DFT results

formula & symmetry & method & elastic stiffness coefficient c44 [GPa] & Hill-averaged Poisson ratio & empirical-model Hv [GPa] & isotropic aggregate VP [km s⁻¹] & polycrystalline shear wave velocity [km s⁻¹] & elastic-constant Debye temperature TD [K] \\
\hline
In5AlAs4Sb2 & P3m1 & PET-OMAD-S (machine-learned potential) & 20.89 & 0.302 & 3.426 & 3.849 & 2.050 & 221.1 \\